DFT results

According to DFT (r2SCAN), the lanthanum zirconium oxide La6ZrO12 (space group R-3) has a crystal density of 5.96 g/cm3. At the DFT (r2SCAN) level, Zr2NbIn intermetallic (space group P4/mmm) shows a colour parameter L* of 80, a CIELAB a* (+ red, − green) of 1, a CIELAB b* of 1 and a chroma C* of 2. According to r²SCAN+rVV10, Br6 I1 K2 Na1 (space group P-1) has an absolute value of the nuclear quadrupole coupling constant of sodium of 1.89 MHz, a highest-frequency Na NQR line of 0.968 MHz, a V_zz(I) of -146 ×10²¹ V/m², an I quadrupolar asymmetry parameter η_Q of 0.21, an absolute value of the nuclear quadrupole coupling constant of iodine of 2432 MHz and a highest-frequency I NQR line of 724 MHz. At the DFT (r2SCAN) level, the palladium platinum boride PdPtB (space group Pmn21) shows a bare Drude plasma energy of 5.56 eV, a lowest principal unscreened plasma frequency of 4.15 eV, an energy of the lowest plasmon mode of 21.64 eV, a solar absorptivity of the opaque material of 47 %, a luminous transmittance T_lum for a 10 nm thin film of 26 % and a hyperbolic bandwidth of 0.40 eV. According to r²SCAN+U+rVV10, V3SBr4Cl3 (space group Cm) has an E_hull of 34 meV per atom and a crystal density of 3.83 g/cm3. At the DFT (r2SCAN) level, Er4Os7Ge6 (space group Im-3m) shows a bulk modulus of 188 GPa. According to DFT (r2SCAN), the titanium palladium gallium nitride Ti6PdGaN2 (space group Fm-3m) has a colour parameter L* of 81, a CIELAB a* (+ red, − green) of -8, a CIELAB b* of 11 and a chroma C* of 14. According to r²SCAN+U, BaCuIrO5 (space group C2/c) has a n(Ba 5p) per atom summed over filled states of 5.9, a centroid of the occupied Ba 5p PDOS (E_VBM = 0) of -10.92 eV, a n(Cu 3d) per atom summed over filled states of 9.2, a centroid of the occupied Cu 3d PDOS (E_VBM = 0) of -3.95 eV, a n(Ir 5d) per atom summed over filled states of 6.1 and a centroid of the occupied Ir 5d PDOS (E_VBM = 0) of -5.18 eV. According to DFT (r2SCAN), La2Ir2Ga intermetallic (space group Immm) has an absolute value of the nuclear quadrupole coupling constant of gallium of 44.3 MHz and a highest-frequency Ga NQR line of 22.6 MHz. According to DFT (r2SCAN), the iron cobalt zinc nitride Fe2CoZnN (space group P4/mmm) has a n(Fe 3d) per atom summed over filled states of 6.7, a centroid of the occupied Fe 3d PDOS (E_F = 0) of -2.76 eV, a n(Co 3d) per atom summed over filled states of 7.8, a centroid of the occupied Co 3d PDOS (E_F = 0) of -2.29 eV, a n(Zn 3d) per atom summed over filled states of 10 and a centroid of the occupied Zn 3d PDOS (E_F = 0) of -7.49 eV. According to DFT (r2SCAN), La3Pd4Ga2 intermetallic (space group C2/m) has a La 5d partial density of states at the Fermi level per eV per La atom of 0.78, a La 4f partial density of states at the Fermi level per eV per La atom of 0.082, a Pd 4d partial density of states at the Fermi level per eV per Pd atom of 0.21, a Ga 4s partial density of states at the Fermi level per eV per Ga atom of 0.041 and a Ga 4p partial density of states at the Fermi level per eV per Ga atom of 0.60. At the DFT (r2SCAN) level, InTaSe2 (space group P-6m2) shows a bare Drude plasma energy of 3.61 eV, a lowest principal unscreened plasma frequency of 2.90 eV, an energy of the lowest plasmon mode of 18.75 eV, a solar absorptivity of the opaque material of 53 %, a luminous transmittance T_lum for a 10 nm thin film of 52 % and a hyperbolic bandwidth of 0.23 eV.